DFT results

Sr2MnPd3Ge4 (space group P-4m2) was studied in r²SCAN, where its shear modulus equals 32.9 GPa, its Young's modulus equals 87.5 GPa, its Poisson ratio equals 0.33, its density equals 6.99 g/cm³, its hydrostatic bulk modulus equals 84.8 GPa and its universal anisotropy index equals 0.68.

Within r²SCAN, cubic intermetallic Li2IrGa (space group F-43m, no. 216) is found to have a bulk modulus of 106 GPa.

orthorhombic lithium copper rhodium fluoride Li2CuRhF8 (space group Cmmm, no. 65) was studied in r2SCAN+U, where its quadrupole coupling size (Cu) equals 111 MHz, its highest NQR line (Cu) equals 56.0 MHz, its field gradient Vzz (Rh) equals -20.1 ×10²¹ V/m² and its field gradient's asymmetry (Rh) equals 0.36.

CrAu14Zn (space group Amm2) was studied in r²SCAN, where its volume equals 17.2 Å³/atom.

tetragonal hafnium titanium indium boride HfTi2InB (space group P4/mmm, no. 123) was studied in r²SCAN, where its net magnetic moment equals 0.00 μB/atom.

Within r2SCAN+rVV10, vendidaite (Al2(SO4)(OH)3Cl·6H2O) is found to have an electrons per atom (filled shells, Al 3p) of 0.7, a band centre from the valence band top (filled shells, Al 3p) of -4.21 eV, an electrons per atom (filled shells, H 1s) of 0.4, a band centre from the valence band top (filled shells, H 1s) of -6.56 eV, an electrons per atom (filled shells, S 3p) of 1.2 and a band centre from the valence band top (filled shells, S 3p) of -5.63 eV.

Within r²SCAN, tetragonal intermetallic Sc6InBi (space group P4/mmm, no. 123) is found to have a unscreened plasma energy of free electrons of 2.57 eV, a least unscreened plasma energy over polarisations of 2.44 eV, a lowest plasmon of 13.57 eV, a sunlight absorbed by an opaque piece of 50 %, a daylight through a 10 nm film of 35 % and a width of hyperbolic range of 0.00 eV.

Within r²SCAN, orthorhombic AgTaO2(SeO3) (space group Pbcm, no. 57) is found to have a distance to the next valence band of 0.00 eV.

orthorhombic rubidium neodymium fluoride RbNdF4 (space group Pnma, no. 62) was studied in r²SCAN, where its nearest neighbours (Nd–F) equals 2.30 Å and its nearest neighbours (Rb–F) equals 2.71 Å.

Within r2SCAN+rVV10 shifted to the HSE06 gap, Ag(HF2)2F2 (space group C2/m) is found to have a computed onset above band gap of 0.07 eV, an onset of direct absorption at 10 per μm of 2.74 eV, a direct absorption at 589 nm of 0.00 per μm and an efficiency of an ideal solar cell 0.5 μm thick by direct absorption of 7.6 %.

monoclinic Sr5N2S2 (space group C2/m, no. 12) was studied in r2SCAN+rVV10, where its electron mass (at 8° from c) equals 0.26 m_e, its electron mass (along b) equals 0.35 m_e and its electron mass (at 8° from the normal to the bc plane) equals 0.47 m_e.

Within r²SCAN, Ba2TiSnO6 (space group Fm-3m) is found to have a bulk modulus of 169 GPa.